Computed values

the gas-phase dissociative ionization e⁻ + SnCl2(SMe2) → SnCl2⁺ + Me2S + 2 e⁻ by PBE0-D3(BJ)//ωB97X-D3(BJ) (remark: not checked against measurements) -> thermochemical threshold energy at 0 K 10.76 eV
aqueous equilibrium [Y(H2O)8]³⁺ + C6H5O7³⁻ ⇌ [Y(C6H5O7)(H2O)5] + 3 H2O, ligand, in any protonation state: citrate by LC-ωPBE-D3(BJ)/SMD//B3LYP-D4 with no outer waters (remark: the same calculation in ωB97M-V/SMD missed its lab check; the method's mean absolute error on like measurements is 8.8 log units) -> log10 of the binding constant at 25 °C 24.0
the gas-phase dissociative ionization e⁻ + WHCl4 → WCl4⁺ + H + 2 e⁻ by ωB97M-V//ωB97X-D3(BJ) (remark: not checked against measurements) -> thermochemical threshold energy at 0 K 10.08 eV
HfI4 on an a-SiO2 slab with a surface density of 4.1 F per nm², undissociated, 0.69 molecules/nm² by r²SCAN+rVV10 (remark: not checked against measurements; one small patch, and a learned potential made the glass; the surface is metastable, as it has a lower form) -> adsorption energy (negative if bound) -0.56 eV
S substituting for Co at the coincidence interface of Si-terminated CoSi2(111) with two sheets of graphene, one solute atom per 1.10 nm², matched at 3:7 surface cells, rotated by 10.9°, graphene strained by 0.1% and 0.1% by rev-vdW-DF2 (remark: the same calculation in r2SCAN missed its lab check; an idealized interface, with no sites tried inside the graphene) -> Rice-Wang change in the work of separation per solute atom (negative if embrittling) (solute on the CoSi2 fracture surface) -0.38 eV
gaseous InCl(NEtMe)⁻, singlet, anion of: chloro(ethylmethylamido)indium by ωB97X-D3(BJ) -> zero-point energy 2.981 eV
bare Cu(111), reaction Mo(NtBu)2(NMe2)2 → Mo(NtBu)(NMe2)2* + NtBu* (Mo(NtBu)2(NMe2)2 = bis(tert-butylimido)bis(dimethylamido)molybdenum), 1.48 nm² cell, gas at 10 Pa by transition-state theory on r²SCAN+rVV10 (remark: this method missed its lab check on sticking probabilities; the product can fall back, so it assumes a further step that takes 1 s; with estimated vibrations) -> log10 of the net rate per site in s⁻¹, ignoring competing reactions (150 °C) 0.3, log10 of the net rate per site in s⁻¹, ignoring competing reactions (250 °C) 2.4, log10 of the net rate per site in s⁻¹, ignoring competing reactions (350 °C) 0.7, log10 of the net rate per site in s⁻¹, ignoring competing reactions (450 °C) -1.6
Nb-for-Hf substitution in a monoclinic HfO2(001) stack with Ti3AlC(001) electrodes on both sides, interface 1, 2.2 Å from the electrode's outermost plane, site with 6 O neighbours, 7.5×10¹³ per cm² by LAK (remark: one site in one model; only its sign was checked against measurements) -> shift of the electron barrier (positive if the effective work function rises) 0.35 eV